{"formula": "CaSnCl4", "sg": "C2/m", "case": "+3.6% biaxial strain in the (100) plane, other dimensions held", "xc": "r2SCAN+rVV10", "strain energy per atom [meV/atom]": 12.12, "mean in-plane stress (negative in compression) [GPa]": 1.969}
{"formula": "corundum-type Mg4O9Ta2", "case": "biaxially strained by -2% in the (11-20) plane", "xc": "DFT (PBEsol)", "strain energy per atom [meV/atom]": 8.439, "mean in-plane stress (negative in compression) [GPa]": -6.203}
{"formula": "TiPt2S3Se3", "sg": "P3m1", "case": "-1.6% biaxial strain in the (0001) plane", "xc": "r2SCAN+D3(BJ)", "strain energy per atom [meV/atom]": 5.998, "mean in-plane stress (negative in compression) [GPa]": -2.877}
{"formula": "CsTe5TiU", "sg": "Pmma", "case": "biaxially strained by +1.6% in the (001) plane", "xc": "DFT (PBEsol)", "remark": "doubtful", "strain energy per atom [meV/atom]": 3.158}
{"formula": "O4SnSr2", "sg": "P21/c", "case": "uniaxial strain ε = +1.6% along [010]", "xc": "SevenNet-0 (machine-learned potential)", "strain energy per atom [meV/atom]": 1.377, "uniaxial stress (+ tensile, − compressive) [GPa]": 1.589}
{"formula": "anatase O2Ti", "sg": "I41/amd", "case": "[001], [100] shear strain component = +3.38%", "xc": "MACE-MPA-0 (machine-learned potential)", "strain energy per atom [meV/atom]": 2.215, "stress in shear [GPa]": 1.768}
{"formula": "Ag2GeS2Se2Sr", "sg": "P1", "case": "biaxially strained by -1% in the (010) plane", "xc": "MACE-MPA-0 (machine-learned potential)", "strain energy per atom [meV/atom]": 0.824, "mean in-plane stress (negative in compression) [GPa]": -0.535}
{"formula": "O3PbZr", "sg": "R-3", "case": "+1.5% strain along the [0001] axis, no transverse cell relaxation", "xc": "SevenNet-0 (machine-learned potential)", "strain energy per atom [meV/atom]": 0.169, "uniaxial stress (+ tensile, − compressive) [GPa]": 0.165}